First-principles data

Formula & System & Method & net moment change per monovacancy (ΔM$_{vac}$) [Bohr magnetons] \\
\hline
tetragonal thallium indium diselenide & neutral vacancy on the indium sublattice (VIn) & r²SCAN+rVV10 & 0.00 \\